Calculated properties

formula & symmetry & method & atomic volume [Å^3/atom] \\
\hline
CuGaSTe & Cc & PBEsol & 22.1 \\